Simulation summary

Task: estimate the PBE result for the (110) surface of B1 indium nitride (10.0 Å film).
Answer: electronic DOS in a window of about ±0.2 eV centered on the Fermi energy 0.154 states/eV per atom

Task: estimate the PBEsol result for the (11-20) surface of ordered Hf0.5Zr0.5N [P-6m2, No. 187] (6.3 Å film).
Answer: electronic DOS in a window of about ±0.2 eV centered on the Fermi energy 0.584 states/eV per atom

Q: What does PBEsol give for the (001) surface of NiH [Fm-3m] (7.4 Å film) (remark: doubtful)?
A: The electronic DOS in a window of about ±0.2 eV centered on the Fermi energy is 0.537 states/eV per atom.

Q: What does PBE give for PdNi [R-3m, No. 166]?
A: The electronic DOS in a window of about ±0.2 eV centered on the Fermi energy is 1.549 states/eV per atom, the average vF is 2.926 10⁵ m/s, the near-EF spin polarization is -79.08 % and the maximum site-projected spin moment is 0.815 Bohr magnetons.

Q: What does r²SCAN give for the (110) surface of CoAl6 [Immm, No. 71] (11.3 Å film)?
A: The electronic DOS in a window of about ±0.2 eV centered on the Fermi energy is 0.417 states/eV per atom.

Task: estimate the LDA result for the (111) surface of Cu3Au-type Pt3Zn (8.9 Å film).
Answer: electronic DOS in a window of about ±0.2 eV centered on the Fermi energy 0.887 states/eV per atom

Task: estimate the PBE result for the (11-20) surface of WCo [P-6m2] (5.4 Å film).
Answer: electronic DOS in a window of about ±0.2 eV centered on the Fermi energy 1.137 states/eV per atom, near-EF spin polarization -4.48 % and maximum site-projected spin moment 0.888 Bohr magnetons

Task: estimate the PBE+D3(BJ) result for 3R-niobium disulfide.
Answer: electronic DOS in a window of about ±0.2 eV centered on the Fermi energy 0.858 states/eV per atom and average vF 2.489 10⁵ m/s